Computed values

compound & case & method & remark & quadrupole coupling eQVzz/h of ⁶⁹Ga [MHz] & net spin on the atom (in its Voronoi cell) [electrons] \\
\hline
GaN & pair made of a fluorine substitutional on nitrogen and a fluorine substitutional on nitrogen, charge +1, spin 1/2, about C1 symmetry, nucleus: Ga with 3 N at 1.93 to 1.96 Å, 3.09 Å from the atom with the most spin & r2SCAN on HSE06 geometries & this charge is never the stable one & 46.6 & 0.132 \\